Calculated properties

compound & space group & method & remark & energy of mixing from Zr2SnS6 and Hf2SnS6 in the C2/m structure [meV/atom] \\
\hline
HfZrSnS6 & Cm & LDA & doubtful: it includes the strain energy of another functional's geometry & 0.116 \\